Computed values

Task: estimate the DFT (r2SCAN) result for Ba2Rh3IrSn4 [P-4m2].
Answer: mean Bader charge (Ba) 1.27 e, mean Bader charge (Rh) -0.90 e, mean Bader charge (Ir) -1.06 e and mean Bader charge (Sn) 0.30 e

Task: estimate the DFT (r2SCAN) result for Sc2W3Si4 [Pnma].
Answer: mean Bader charge (Sc) 1.52 e, mean Bader charge (W) 0.08 e and mean Bader charge (Si) -0.82 e

Q: What does r²SCAN+U give for Li2FeRh3O8 [R-3m]?
A: The mean Bader charge (Li) is 0.91 e, the mean Bader charge (Fe) is 1.88 e, the mean Bader charge (Rh) is 1.53 e and the mean Bader charge (O) is -1.04 e.

Q: What does DFT (r2SCAN) give for Mn3ZnCN [P-3m1]?
A: The mean Bader charge (Mn) is 1.05 e, the mean Bader charge (Zn) is -0.26 e, the mean Bader charge (C) is -1.36 e and the mean Bader charge (N) is -1.54 e.

Task: estimate the r²SCAN+rVV10 result for C14H10N2O2 [P-1].
Answer: mean Bader charge (C) 0.29 e, mean Bader charge (H) 0.08 e, mean Bader charge (O) -1.19 e and mean Bader charge (N) -1.28 e

Q: What does DFT (r2SCAN) give for Cs2Sn2Ge2O7 [P-3m1]?
A: The mean Bader charge (Cs) is 0.87 e, the mean Bader charge (Sn) is 1.34 e, the mean Bader charge (Ge) is 2.48 e and the mean Bader charge (O) is -1.34 e.

Task: estimate the DFT (r2SCAN) result for ZrAu2Zn8 [Immm].
Answer: mean Bader charge (Zr) 1.41 e, mean Bader charge (Au) -0.95 e and mean Bader charge (Zn) 0.06 e

Task: estimate the r²SCAN+rVV10 result for Rb3AsSe16 [Fd-3].
Answer: mean Bader charge (Rb) 0.82 e, mean Bader charge (As) 0.58 e and mean Bader charge (Se) -0.19 e

Task: estimate the r²SCAN+U result for Ca2CoFeO6 [P-1].
Answer: mean Bader charge (Ca) 1.62 e, mean Bader charge (Co) 1.77 e, mean Bader charge (Fe) 1.99 e and mean Bader charge (O) -1.16 e

Task: estimate the DFT (r2SCAN) result for Ba2YAg5S6 [C2/m].
Answer: mean Bader charge (Ag) 0.34 e, mean Bader charge (Ba) 1.49 e, mean Bader charge (Y) 2.04 e and mean Bader charge (S) -1.12 e

Task: estimate the r²SCAN+rVV10 result for Rb2Pt3Te4 [Fmmm].
Answer: mean Bader charge (Rb) 0.81 e, mean Bader charge (Pt) -0.48 e and mean Bader charge (Te) -0.04 e

Task: estimate the DFT (r2SCAN) result for ZrCoGa2 [I4mm].
Answer: mean Bader charge (Zr) 1.49 e, mean Bader charge (Co) -0.87 e and mean Bader charge (Ga) -0.31 e

Q: What does DFT (r2SCAN) give for AuPb2 [I4/mcm]?
A: The mean Bader charge (Au) is -0.59 e and the mean Bader charge (Pb) is 0.29 e.

Q: What does DFT (r2SCAN) give for LaPt2CuZn [I-4m2]?
A: The mean Bader charge (La) is 1.69 e, the mean Bader charge (Pt) is -1.12 e, the mean Bader charge (Cu) is 0.13 e and the mean Bader charge (Zn) is 0.42 e.

Task: estimate the r²SCAN+rVV10 result for C12H9Br2IN2Zn [P-1].
Answer: mean Bader charge (N) -1.35 e, mean Bader charge (H) 0.10 e, mean Bader charge (Zn) 1.10 e, mean Bader charge (C) 0.15 e, mean Bader charge (I) 0.14 e and mean Bader charge (Br) -0.61 e

Q: What does DFT (r2SCAN) give for Sc2Cu2Si3 [Cmcm]?
A: The mean Bader charge (Sc) is 1.54 e, the mean Bader charge (Cu) is -0.37 e and the mean Bader charge (Si) is -0.77 e.

Q: What does DFT (r2SCAN) give for CoNiPd4 [Cmmm]?
A: The mean Bader charge (Co) is 0.54 e, the mean Bader charge (Ni) is 0.30 e and the mean Bader charge (Pd) is -0.21 e.

Q: What does DFT (r2SCAN) give for La2YMgFe [P4/mmm]?
A: The mean Bader charge (La) is 0.70 e, the mean Bader charge (Y) is 1.16 e, the mean Bader charge (Mg) is -0.94 e and the mean Bader charge (Fe) is -1.62 e.

Task: estimate the r²SCAN+rVV10 result for C15H18NOP [P21].
Answer: mean Bader charge (C) 0.06 e, mean Bader charge (H) 0.00 e, mean Bader charge (P) 1.57 e, mean Bader charge (O) -1.16 e and mean Bader charge (N) -1.28 e

Task: estimate the r²SCAN+rVV10 result for Rb2KTlCl4 [P2/m].
Answer: mean Bader charge (Rb) 0.85 e, mean Bader charge (K) 0.86 e, mean Bader charge (Tl) 0.72 e and mean Bader charge (Cl) -0.82 e

Q: What does r²SCAN+U give for NaBiCoF6 [P-31c]?
A: The mean Bader charge (Na) is 0.90 e, the mean Bader charge (Bi) is 2.28 e, the mean Bader charge (Co) is 1.55 e and the mean Bader charge (F) is -0.79 e.

Task: estimate the DFT (r2SCAN) result for La2RuIr3Si4 [P-4m2].
Answer: mean Bader charge (La) 1.62 e, mean Bader charge (Ru) -0.79 e, mean Bader charge (Ir) -1.82 e and mean Bader charge (Si) 0.75 e

Task: estimate the r²SCAN+U result for Ba4Fe3O10 [I4/mmm].
Answer: mean Bader charge (Ba) 1.57 e, mean Bader charge (Fe) 1.93 e and mean Bader charge (O) -1.20 e

Q: What does DFT (r2SCAN) give for Ti6RhSb2 [P-62m]?
A: The mean Bader charge (Ti) is 1.05 e, the mean Bader charge (Rh) is -2.60 e and the mean Bader charge (Sb) is -1.86 e.

Task: estimate the DFT (r2SCAN) result for Cr2IrPt [Pmm2].
Answer: mean Bader charge (Cr) 0.97 e, mean Bader charge (Ir) -0.96 e and mean Bader charge (Pt) -0.97 e

Q: What does DFT (r2SCAN) give for CrB-type niobium monoboride?
A: The mean Bader charge (Nb) is 1.08 e and the mean Bader charge (B) is -1.08 e.

Q: What does DFT (r2SCAN) give for Sr2CuZn3Ge4 [P-4m2]?
A: The mean Bader charge (Sr) is 1.38 e, the mean Bader charge (Cu) is -0.13 e, the mean Bader charge (Zn) is 0.03 e and the mean Bader charge (Ge) is -0.68 e.

Task: estimate the DFT (r2SCAN) result for Y3Rh9Sn3As2 [P-62m].
Answer: mean Bader charge (Y) 1.75 e, mean Bader charge (Rh) -0.69 e, mean Bader charge (Sn) 0.49 e and mean Bader charge (As) -0.25 e

Task: estimate the DFT (r2SCAN) result for CaCdF4 [P4/mmm].
Answer: mean Bader charge (Ca) 1.69 e, mean Bader charge (Cd) 1.53 e and mean Bader charge (F) -0.81 e

Task: estimate the DFT (r2SCAN) result for Mg5Au3In [P63/mcm].
Answer: mean Bader charge (Mg) 1.56 e, mean Bader charge (Au) -2.56 e and mean Bader charge (In) -0.10 e

Q: What does DFT (r2SCAN) give for ScZrGa4 [Imm2]?
A: The mean Bader charge (Sc) is 1.45 e, the mean Bader charge (Zr) is 1.27 e and the mean Bader charge (Ga) is -0.68 e.

Task: estimate the DFT (r2SCAN) result for Mg4HfPd5 [P4/mmm].
Answer: mean Bader charge (Mg) 1.58 e, mean Bader charge (Hf) 1.69 e and mean Bader charge (Pd) -1.60 e